At the r²SCAN level, SrMgSi2 in Pnma shows an average QTAIM atomic volume of Sr of 19.8 Å³, an average QTAIM atomic volume of Mg of 7.4 Å³ and an average QTAIM atomic volume of Si of 31.8 Å³.
According to r²SCAN, NiPdGe in P-62m has an average QTAIM atomic volume of Ni of 11.4 Å³, an average QTAIM atomic volume of Pd of 15.9 Å³ and an average QTAIM atomic volume of Ge of 12.9 Å³.
At the r2SCAN+U level, CuGaF5 in Immm shows an average QTAIM atomic volume of Cu of 9.7 Å³, an average QTAIM atomic volume of Ga of 6.2 Å³ and an average QTAIM atomic volume of F of 14.0 Å³.
According to r²SCAN, alpha-PbO2-type germania in Pbcn has an average QTAIM atomic volume of Ge of 6.0 Å³ and an average QTAIM atomic volume of O of 10.7 Å³.
At the r2SCAN+rVV10 level, C11H15N5OS2 in P-1 shows an average QTAIM atomic volume of C of 8.4 Å³, an average QTAIM atomic volume of H of 6.2 Å³, an average QTAIM atomic volume of O of 17.1 Å³, an average QTAIM atomic volume of N of 14.7 Å³ and an average QTAIM atomic volume of S of 25.6 Å³.
At the r²SCAN level, Hf3Pd5 in P4/mmm shows an average QTAIM atomic volume of Hf of 13.2 Å³ and an average QTAIM atomic volume of Pd of 19.5 Å³.
At the r2SCAN+rVV10 level, 2H-vanadium diselenide shows an average QTAIM atomic volume of V of 9.9 Å³ and an average QTAIM atomic volume of Se of 25.8 Å³.
According to r2SCAN+U+rVV10, Rb6Mn3Br14 in P3 has an average QTAIM atomic volume of Rb of 28.4 Å³, an average QTAIM atomic volume of Mn of 13.2 Å³ and an average QTAIM atomic volume of Br of 42.3 Å³.